Simulation summary

At the r2SCAN+rVV10 level, Sn3Se2Te in P-3m1, trigonal (initial symmetry P3m1) shows a theoretical density of 6.242 g/cm³, an average distance from each atom to its closest neighbor of 3.031 Å, an a-axis lattice constant of 4.325 Å, a cell length c of 10.54 Å and a d_min(Sn–any atom) of 3.009 Å. According to r2SCAN, SnNa4P2 in R-3m, rhombohedral has a ΔEf of -0.3 eV/atom. At the PBEsol level, NiWO4 in P2/c (-1% biaxial strain in the (010) plane) shows an electron effective mass of 0.85 m_0. According to optPBE-vdW, SnInCu6 in P-6m2, hexagonal (+1.5% biaxial (0001) strain at constant perpendicular cell length) has a theoretical band-gap energy of 0.0 eV. According to MACE-MPA-0 (machine-learned potential), Re6CoNi in P-6m2 has a ΔEf of 0.0 eV/atom. According to HSE06, ScPt5Sb in P4/mmm (+1.2% uniaxial strain along [100]) has an atomic volume of 17 Å^3/atom. According to r2SCANh, Ac2ZnO4 in I4/mmm, tetragonal (+1% biaxial (001) strain at constant perpendicular cell length) has a theoretical Eg (direct) of 4.274 eV. At the PBEsol level, In2SmO4Cl in P4/mmm, tetragonal (cell parameters taken from SmBi2O4Cl) shows a total magnetic moment per atom of 0.6 Bohr magnetons per atom. According to LDA, Nb3MoRu2 in P4/mmm (remark: doubtful: it includes the strain energy of another functional's geometry) has a ΔEf of -0.2 eV/atom. According to GLLB-SC, AlGaN2 in Cm, monoclinic (+1.5% biaxial (100) strain at constant perpendicular cell length) has a directional harmonic mean hole mass ⟨1/mh*⟩⁻¹ of 0.681 m_0. According to GLLB-SC, InGaAl8As4P6 in Pm (-1.5% biaxial strain in the (001) plane) (remark: doubtful) has an electron effective mass of 0.34 m_0. At the r2SCAN level, AgMnSc2C in P4/mmm, tetragonal ([001], [110] shear strain component = +2.25%) shows a theoretical band-gap energy of 0.0 eV. At the vdW-DF level, AuPd8Ge2 in C2/m, monoclinic (remark: doubtful: it includes the strain energy of another functional's geometry) shows a ΔEf of -0.2 eV/atom. According to r2SCAN, Zn3HgBe3S7 in R3m, rhombohedral has a ΔEf of -0.9 eV/atom. According to N12, RhTi in Pmma, orthorhombic has a ΔEf of -0.7 eV/atom. When RhTi (phase not stated) is measured, the formation enthalpy is -143 kJ/mol (calorimetry at 1400 K, high-temperature mixing calorimetry). At the CHGNet 0.3.0+D3(BJ) (machine-learned potential) level, WGa3Sc3O12 in R3, rhombohedral shows a lowest zone-centre optic mode frequency (negative when imaginary) of -27.15 1/cm.